Relaxed structures from a DFT study of the gas-phase insertion Si(CH3)3(N(CH3)2) + SiHCl → CH3N(CH3)Si(CH3)2SiHClCH3

They can include metastable forms and fragments. Learned potentials proposed many of the starting structures.

A free molecule (5 C, 1 Cl, 16 H, 1 N and 2 Si atoms, singlet), relaxed in ωB97X-D3(BJ):
25
pbc="F F F"
C -1.075 1.713 -0.724
H -1.72 0.935 -1.161
H -1.513 2.011 0.251
H -1.12 2.593 -1.39
N 0.29 1.237 -0.592
C 1.171 2.233 -0.008
H 0.857 2.529 1.011
H 1.187 3.143 -0.635
H 2.2 1.854 0.053
Si 0.572 -0.461 -0.401
C -0.173 -1.398 -1.841
H 0.281 -1.073 -2.791
H 0.014 -2.478 -1.723
H -1.262 -1.259 -1.918
C 2.408 -0.792 -0.289
H 2.583 -1.88 -0.3
H 2.844 -0.395 0.64
H 2.945 -0.352 -1.145
Si -0.426 -1.211 1.576
H -0.003 -2.576 2.001
C -2.293 -1.126 1.586
H -2.704 -1.81 0.825
H -2.638 -0.107 1.355
H -2.699 -1.415 2.567
Cl 0.272 0.084 3.056

The reactants' complex (5 C, 1 Cl, 16 H, 1 N and 2 Si atoms, singlet), relaxed in ωB97X-D3(BJ):
25
pbc="F F F"
C -0.294 1.908 -0.406
H -0.557 2.803 0.175
H -1.126 1.672 -1.08
H 0.614 2.108 -0.998
N -0.071 0.776 0.526
C 1.168 1.015 1.307
H 2.058 0.952 0.66
H 1.121 2.013 1.763
H 1.243 0.273 2.112
Si 0.054 -0.804 -0.387
C -1.643 -1.281 -0.977
H -2.309 -1.536 -0.14
H -2.123 -0.49 -1.571
H -1.545 -2.173 -1.619
C 1.186 -0.522 -1.846
H 0.741 0.143 -2.601
H 2.162 -0.107 -1.55
H 1.377 -1.493 -2.331
C 0.772 -2.091 0.746
H 0.206 -2.148 1.687
H 1.831 -1.904 0.977
H 0.708 -3.072 0.247
Si -1.593 0.525 1.835
H -2.579 0.95 0.756
Cl -1.401 2.484 2.716
